First-principles data

Q: What does r²SCAN+rVV10 give for tetragonal (P42/nmc) ZrO2 with La on 12.5% of the cation sites and compensating vacancies on 3.12% of the O sites (clamped to the polar phase's (111) plane at 0% biaxial strain, in its own lowest orientation, one quasi-random Zr28La4O62 cell) (remark: this method missed its lab check; the tetragonal cell is distorted, and is tetragonal only on average)?
A: The direction-averaged clamped-strain static permittivity is 40.7, the clamped out-of-plane static dielectric constant, with the fourfold axis tilted about 55° from the normal is 35.7, the minimum principal value of the static relative permittivity tensor at fixed strain is 25.0, the intermediate principal value of the clamped static dielectric tensor is 41.7 and the highest principal static k value at fixed strain is 55.5.

Q: What does LC-ωPBE-D3(BJ)/SMD//B3LYP-D4 give for the aqueous cleavage of the Si-O bond of SiH-O at a corner of the cage Si4O6, whose other corners bear H (a cluster model of hydrogen silsesquioxane) by OH⁻ (associative attack at 1 molar etchant, with 3 more water molecules included explicitly) (remark: this method missed its lab check)?
A: The relative Gibbs energy of the pre-reactive complex (25 °C, separated reactants as zero) is 41.6 kJ/mol, the G(first intermediate, adduct) − G(separated reactants) at 25 °C is 32.8 kJ/mol, the ΔG of the second intermediate vs. separated reactants (adduct, 25 °C) is -27.0 kJ/mol, the G<sub>rel</sub> of the 3rd TS (Si-O bond-breaking step, T = 25 °C, zero at isolated reactants) is -18.3 kJ/mol and the Gibbs free energy of the product complex relative to the separated reactants at 25 °C is -86.0 kJ/mol.

Task: estimate the ωB97X-D3(BJ) result for gaseous Ru(allyl)2(cod) (name: bis(allyl)(1,5-cyclooctadiene)ruthenium).
Answer: ZPVE 9.036 eV

Q: What does TASK give for V_O–2H complex near the interface of m-HfO<sub>2</sub>(001) on a-SiO<sub>2</sub> (defect depth 0.5 Å from interface 2, host m-HfO<sub>2</sub>) (remark: one site in one model; a nearby site is lower; a lower state of another sort isn't counted; includes a wider rearrangement of the stack; the same calculation in HSE06 missed its lab check)?
A: The height of the +2/0 charge-state transition level above the valence band maximum of monoclinic HfO<sub>2</sub> is 2.22 eV.

Task: estimate the r2SCAN result for an O atom (bonded to 2 In and 1 Ga; 3.67 Å from the defect) at interstitial H (charge +1; as a hydroxyl; nearest metals Ga at 2.5 Å, Ga at 2.7 Å, In at 2.7 Å, In at 2.7 Å and Ga at 2.8 Å) in amorphous In-Ga oxide (In:Ga = 1:1) (remark: such values missed their lab check; a learned potential made the glass).
Answer: electric quadrupole coupling constant C_Q of the O-17 nucleus 5.53 MHz and asymmetry parameter η of the electric field gradient tensor 0.54

Q: What does harmonic transition-state theory on rev-vdW-DF2 give for the elementary step AlH(CH<sub>3</sub>)Cl* + * → AlHCl* + CH<sub>3</sub>* on Al-terminated Al<sub>3</sub>Ta(110) (remark: this method missed its lab check on barriers)?
A: The log₁₀ of the forward rate constant k<sub>f</sub> (s⁻¹) at 200 °C is 4.7, the log₁₀ of the forward rate constant k<sub>f</sub> (s⁻¹) at 300 °C is 6.1, the log₁₀ of the forward rate constant k<sub>f</sub> (s⁻¹) at 400 °C is 7.1, the log10 of the site-normalized backward rate constant in s⁻¹ at unit coverages, 300 °C is 11.4 and the log10 γ at 300 °C, γ = reaction probability per gas-surface collision is 0.0.

Task: estimate the r2SCAN result for elemental rhodium (Rh) (space group Fm-3m) (tensile axis ∥ [100], all other σ<sub>ij</sub> = 0) (remark: run without spin, though a magnetic state lies lower at the highest stress; past the first instability in r2SCAN).
Answer: Cauchy stress at 27.5% tensile strain 36.4 GPa, Cauchy stress at 30% tensile strain 36.5 GPa, Cauchy stress at 32.5% tensile strain 36.4 GPa, Cauchy stress at 35% tensile strain 36.0 GPa and Cauchy stress at 37.5% tensile strain 35.3 GPa

Task: estimate the rev-vdW-DF2 result for atomic H adsorbed on bare cubic TaN(100), distorted (coverage 0.65 per nm²) (remark: distant slab atoms move, so it may depend on the cell's size; the thin slab distorts; the surface is metastable, as it has a lower form).
Answer: length of the shortest adsorbate-to-surface H-Ta bond 1.80 angstrom